Q: What does r2SCAN+rVV10 give for the reaction [C6H4FN]H* + Hf(NMe2)4 → [C6H4FN]Hf(NMe2)3* + HNMe2 (Hf(NMe2)4 = tetrakis(dimethylamido)hafnium) at a full inhibitor layer of FC6H4NH2 (bound by FC6H4NH2 + OH* → C6H5NF* + H2O; 3.3 per nm²) on amorphous HfO2 surface bearing 6.7 OH groups per nm² (1.19 nm² cell) (remark: an unconfirmed saddle; one patch of a glass that a learned potential made; other bonds change too)?
A: The Bader charge of the reacting H atom at the transition state is 0.48 e and the Bader charge of the reacting Hf atom at the transition state is 2.39 e.

Task: estimate the r2SCAN+rVV10 result for the reaction MoCl5 → MoCl4* + Cl* at a full inhibitor layer of (dimethylamino)trimethylsilane (bound by SiMe3(NMe2) → SiC5H14N* + ½ H2; 2.2 per nm²), less one molecule per cell, on Ru(10-10) (clean surface) (0.92 nm² cell) (remark: r2SCAN+rVV10's magnetism here may be an artefact).
Answer: Bader charge of the reacting Mo atom at the transition state 1.32 e and Bader charge of the reacting Cl atom at the transition state -0.50 e

Task: estimate the r2SCAN+rVV10 result for the reaction Ru(tmm)(CO)3 → Ru(tmm)(CO)2* + CO* (Ru(tmm)(CO)3 = tricarbonyl(trimethylenemethane)ruthenium) on O-precovered W(110) (θ = 0.5 ML, threefold hollows, 2×1 structure) (1.13 nm² cell) (remark: not checked against measurements).
Answer: reaction energy (from the separated reactants to the adsorbed products) -1.45 eV

Task: estimate the transition-state theory on HSE06-D3(BJ)//r2SCAN+rVV10 result for the reaction O-H* + AlHMe2 → O-AlHMe* + CH4 (AlHMe2 = hydridodimethylaluminium) on amorphous SiO2 surface bearing 4.1 OH groups per nm² (1.45 nm² cell, gas at 10 Pa) (remark: r2SCAN+rVV10 missed its lab check on sticking probabilities; one patch of a glass that a learned potential made; the slab has a lower form).
Answer: Arrhenius activation energy of the reaction from the adsorbed state (250 °C) 0.30 eV, log10 of the rate constant of the reaction from the adsorbed state in s⁻¹ (250 °C) 9.5, log10 of the reverse rate constant in s⁻¹ (250 °C) 1.4 and log10 of the reaction probability per collision (250 °C) 0.0

Task: estimate the rev-vdW-DF2//r2SCAN+rVV10 result for the reaction HfCp(OMe)3 → Hf(C5H5)(OMe)2* + OMe* (HfCp(OMe)3 = (cyclopentadienyl)trimethoxohafnium) at a full inhibitor layer of acetic acid (bound by AcOH → C2H3O2* + ½ H2; 6.7 per nm²) on Cu(111) (clean surface) (1.48 nm² cell) (remark: not checked against measurements; an unconfirmed saddle; the inhibitors move aside, over an unknown barrier).
Answer: transition-state energy (relative to the separated reactants) 1.90 eV, activation barrier (from the adsorbed state) 2.28 eV and shift of the transition-state energy by the inhibitor (inhibited less uninhibited surface, each at its best site) 2.07 eV

Task: estimate the transition-state theory on rev-vdW-DF2//r2SCAN+rVV10 result for the reaction [C9H15N2]* + Ru(tmm)(CO)3 → [C9H15N2]Ru(tmm)(CO)2* + CO (Ru(tmm)(CO)3 = tricarbonyl(trimethylenemethane)ruthenium) at a full inhibitor layer of 1,3-diisopropylimidazol-2-ylidene (bound by IiPr → C9H15N2* + ½ H2; 1.7 per nm²), less one molecule per cell, on pristine TiN(100) (1.78 nm² cell, gas at 10 Pa) (remark: not checked against measurements; a lower path may exist; an upper limit; from a constrained structure, not a true saddle; other bonds change too; the final products' energy is unknown; the true top may be higher; with estimated vibrations).
Answer: log10 of the net rate per site in s⁻¹, ignoring competing reactions (150 °C) -25.9, log10 of the net rate per site in s⁻¹, ignoring competing reactions (250 °C) -21.5 and log10 of the net rate per site in s⁻¹, ignoring competing reactions (350 °C) -18.4

Q: What does transition-state theory on HSE06-D3(BJ)//r2SCAN+rVV10 give for H2O adsorbed on a full inhibitor layer of 2,2,6,6-tetramethyl-3,5-heptanedione (enol) (bound by Hthd + NH2* → C11H19O2* + NH3; 1.7 per nm²) on a-Si3N4 surface bearing 4.3 NH2 groups and 4.3 NH groups per nm² (1.16 nm² cell, gas at 10 Pa) (remark: r2SCAN+rVV10 missed its lab check on layers' densities and losses; one patch of a glass that a learned potential made; the slab has a lower form)?
A: The log10 of the equilibrium fractional coverage by the intact molecule, ignoring reactions (250 °C) is -9.7.

Task: estimate the transition-state theory on HSE06-D3(BJ)//r2SCAN+rVV10 result for the reaction O-H* + RuO4 → O-RuO3(OH)* on Si0.5Ge0.5(100), with OH on each dimer's Si and H on its Ge, on alternate sides of the row (1.22 nm² cell, gas at 10 Pa) (remark: r2SCAN+rVV10 missed its lab check on sticking probabilities; a lower path may exist; a lower, reacted state exists; an electron probably moves on adsorption; one random arrangement of the alloy; the product can fall back, so it assumes a further step that takes 1 s; with estimated vibrations).
Answer: log10 of the net rate per site in s⁻¹, ignoring competing reactions (150 °C) -7.2, log10 of the net rate per site in s⁻¹, ignoring competing reactions (250 °C) -8.4, log10 of the net rate per site in s⁻¹, ignoring competing reactions (350 °C) -9.2 and log10 of the net rate per site in s⁻¹, ignoring competing reactions (450 °C) -9.8

Task: estimate the transition-state theory on HSE06-D3(BJ)//r2SCAN+rVV10 result for the reaction Ru(tmm)(CO)3 → Ru(tmm)(CO)2* + CO (Ru(tmm)(CO)3 = tricarbonyl(trimethylenemethane)ruthenium) at a full inhibitor layer of ethanol (bound by EtOH + OH* → C2H5O* + H2O; 5.7 per nm²) on Co native oxide surface model: wurtzite CoO(0001), 5.7 OH/nm², all bridging (1.40 nm² cell, gas at 10 Pa) (remark: not checked against measurements; from a constrained structure, not a true saddle; the final products' energy is unknown; the inhibitors move aside, over an unknown barrier; with estimated vibrations).
Answer: log10 of the net rate per site in s⁻¹, ignoring competing reactions (150 °C) -62.1, log10 of the net rate per site in s⁻¹, ignoring competing reactions (250 °C) -50.4 and log10 of the net rate per site in s⁻¹, ignoring competing reactions (350 °C) -42.4